DFT results

compound	case	functional	remark	formation energy ΔE<sub>f</sub> with respect to gaseous CH<sub>4</sub> and H<sub>2</sub> [eV]
CH<sub>2</sub>CHCH<sub>2</sub>* on Al/Ir-terminated IrAl(110) precovered with 5.9 Al(CH<sub>3</sub>)/nm²	slab cell with a surface area of 1.02 nm²	rev-vdW-DF2	this method missed its lab check on clean surfaces	4.22